Q: What does transition-state theory on PBEsol with r²SCAN+rVV10's prefactor give for an isolated Ni adatom at a close-packed step edge of Ir(100) (remark: the same calculation in r2SCAN+rVV10 missed its lab check on barriers; functionals disagree on its spin)?
A: The single-path rate of terrace migration by hopping at 25 °C is 0.0017 s⁻¹, the single-path rate of terrace migration by hopping at 100 °C is 2.1 s⁻¹, the single-path rate of terrace migration by hopping at 250 °C is 6800 s⁻¹ and the single-path rate of terrace migration by hopping at 400 °C is 610000 s⁻¹.